formula  system  theory  remark  minimum Ru–Al bond length [Å]  largest bond length d(Ru–Al) [Å]  minimum Ru–Ru bond length [Å]  largest bond length d(Ru–Ru) [Å]  Ru(surface)-S(adsorbate) bond distance [Å]
pristine RuAl (110) facet  surface Ru atom (bonded to 6 Al and 4 Ru, and to S of the adsorbate; 0.1 Å above the adsorbate-free surface's top heavy atom) beside reacted MeSH (split into CH3S (on Ru) and H (on Ru)), coverage 1.00 per nm²  r2SCAN+rVV10  other products may be lower  2.57  2.71  2.95  3.09  2.29